{"compound": "Ni₂Al₃ grown by thermal ALD on Al-terminated Ni₂Al₃(101̄1) with sequential pulses of NiCl₂ and then Al(CH₃CH(CH₂)CH₃)3", "system": "doses: 10 Pa for 2 s then 100 Pa for 10 s, with 5 s purges", "method": "a mean-field microkinetic model on r2SCAN+rVV10//rev-vdW-DF2 (worse than guessing on published processes)", "remark": "this model missed its lab check; growth may be false or begin too cold, as the functionals may put it too far downhill; growth from the precursor alone may be false; the cycles deposit an excess of the co-reactant's metal, off the film's composition, with solid Al4C3 favoured; the amount may depend on the film's assumed reach; the co-reactant alone keeps depositing its own metal", "net Al growth per cycle (200 °C) [atoms/nm²]": 5600, "net Ni growth per cycle (200 °C) [atoms/nm²]": 13, "net Al growth per cycle (400 °C) [atoms/nm²]": 2e+06, "net Ni growth per cycle (400 °C) [atoms/nm²]": 30}